Computed values

compound & space group & theory & interband ε2 (3 eV) & interband ε2 (5 eV) \\
\hline
intermetallic Ag$_{5}$Au$_{3}$ & No. 65 & r2SCAN & 4.6 & 4.4 \\